First-principles data

Calculations on Ge on Te's site in Mg3CdTe4 (space group P-43m) (an ordered alloy) with r²SCAN+rVV10 yield a shortest Ge–Te bond length, q = +4 of 2.82 Å, an off-centre displacement of the Ge atom at charge +4 of 2.29 Å, a shortest Ge–Cd bond length, q = +2 of 2.55 Å and an off-centre displacement of the Ge atom at charge +2 of 2.30 Å.